First-principles data

formula, symmetry, system, method, energy relative to the unstrained cell [meV/atom], "mean in-plane stress, positive in tension [GPa]"
monoclinic BiTl₂Ag₃O₆, No. 12, "+1.6% biaxial strain in the (100) plane, other dimensions held", vdW-DF-cx, 6.182, 3.482